Compound & Case & Functional & Remark & C_Q(¹¹⁵In) [MHz] \\
\hline
amorphous mixed oxide of indium, gallium and zinc in the atomic proportions 3:1:1 & In atom (bonded to 4 O; to 5 O without the defect; 2.62 Å from the defect) at an O vacancy holding two H (charge +2; as one H on metal and a hydroxyl; the missing O was bonded to 3 In and 1 Ga; nearest metals Ga at 1.7 Å, In at 2.3 Å, In at 2.6 Å, In at 2.9 Å and In at 3.3 Å) & HSE06 on r2SCAN geometries & such values missed their lab check, which had only other elements; a learned potential made the glass & 248 \\
amorphous mixed oxide of indium, gallium and zinc in the atomic proportions 4:1:1 & In atom (bonded to 4 O; to 6 O without the defect; 2.55 Å from the defect) at an O vacancy holding one H (charge -1; as H on metal; the missing O was bonded to 3 In and 1 Ga; nearest metals In at 1.6 Å, In at 1.7 Å, In at 2.5 Å, In at 3.3 Å and In at 3.4 Å) & HSE06 on r2SCAN geometries & such values missed their lab check, which had only other elements; a learned potential made the glass; it may ionize in a larger cell; metals trap two of the electrons, and in HSE06 such forms are almost never as stable as charge +1 & 232 \\